MgNi5, (010) film, thickness ≈ 11 Å by HSE06 → magnetic moment 0.59 μB per atom
Fe4Co [Fmmm], (010) surface, 7.9 Å film by r2SCAN → magnetic moment 2.59 μB per atom
FeIrB, (100) film, ca. 8 Å thick, in the ordered crystal's own setting, outermost Fe sites occupied by Co by r2SCAN → magnetic moment 0.90 μB per atom
Cr3Pt2Au3 [Cmmm] by HSE06 (remark: not the ground state) → magnetic moment 1.63 μB per atom
GdScGe [I4/mmm], (100) surface, 6.3 Å film by HSE12s → magnetic moment 2.83 μB per atom
MnC2O6 [R-3, no. 148], sheet, 2L by MS-B86bl → magnetic moment 0.33 μB per atom
Rb2TiF5(0 1 0) [Immm, no. 71], d_slab = 9.5 Å by PBEsol → magnetic moment 0.12 μB per atom
RuRhCo(1 1 0) [I4mm, no. 107], d_slab = 9.3 Å by r2SCAN → magnetic moment 0.87 μB per atom
Fe5Co [P-1] by TM → magnetic moment 2.38 μB per atom
monoclinic wolframite-type cupric tungstate(0 0 1), d_slab = 5.0 Å by AM05 (remark: not the ground state; doubtful: the smearing may have much effect on the result) → magnetic moment 0.00 μB per atom
RbMgCrBr6, (11-20) film, thickness ≈ 10 Å, I substituted for the outermost Br by HSE06 → magnetic moment 0.33 μB per atom
MnAu4Ag(1 1 0) [P4/mmm, no. 123], d_slab = 9.5 Å by HSE06 (remark: not the ground state) → magnetic moment 0.80 μB per atom
Ni3In [P6_3/mmc, no. 194] by r²SCAN+SOC → magnetic moment 0.21 μB per atom
Hf3Ir3Co3Al2In [Imm2, no. 44] by PBEsol → magnetic moment 0.25 μB per atom
FePtCu(1 0 0) [Imm2, no. 44], d_slab = 6.7 Å by PBEsol → magnetic moment 1.13 μB per atom
VMnCoSi(1 1 0) [F-43m, no. 216], d_slab = 5.9 Å by r2SCAN (remark: doubtful) → magnetic moment 0.44 μB per atom
FePdNi4(1 1 0) [C2/m, no. 12], d_slab = 6.4 Å by HSE06 (remark: doubtful: the cells may be in different spin or electronic states, so their differences needn't come from the stated change) → magnetic moment 1.20 μB per atom
Mn2Zr2CGe2(1 0 0) [I4/mmm, no. 139], d_slab = 9.5 Å by r2SCAN → magnetic moment 0.93 μB per atom
Al2VO5 [Cmcm, no. 63] by HSE06 → magnetic moment 0.12 μB per atom
Mn3Ni2 [P4/mmm, no. 123] by HSEsol → magnetic moment 2.81 μB per atom
CrPtNi6 [Fmmm, no. 69] by PBEsol → magnetic moment 0.07 μB per atom
GeCr2VSe2S4 [P1] by HSE06 → magnetic moment 0.71 μB per atom
RuCo2Al, (110) film, about 8 Å thick by r2SCAN → magnetic moment 1.10 μB per atom
FePd2Cu [I4/mmm], (100) surface, 5.8 Å film by TASK → magnetic moment 1.05 μB per atom